When LaAl(BO3)2 in C2/c is calculated with r2SCAN+rVV10, the volume is 12 Å³/atom.
When HfSiF8 in P-421m is calculated with r2SCAN+rVV10, the energy of formation is -3.6 eV/atom.
When VCrF7 in Cm is calculated with r2SCAN+U+rVV10, the volume is 12 Å³/atom.
When HfCdBi2S6 in Pbcn (spin-restricted) is calculated with r2SCAN+rVV10, the energy of formation is -0.9 eV/atom.
When ordered In0.5Al0.5N in Pmc21 is calculated with r²SCAN, the volume is 13 Å³/atom.
When Y2NbS5 in C2/c is calculated with r2SCAN+rVV10, the largest atomic moment is 0.49 μB, the magnetisation is 0.00 T and the lead of parallel spins over the best other order is -6 meV per magnetic atom.
We ran r2SCAN+U on Mn2Li6O5F3 in Cc and found that its net moment is 0.0 μB/atom.
We ran r²SCAN on Au3Ag4Ca3 in Pnma and found that its density is 8.59 g/cm³, its energy above competing phases is 26 meV/atom, its cohesive energy is 3.29 eV/atom and its states at Fermi level is 0.34 per eV per atom.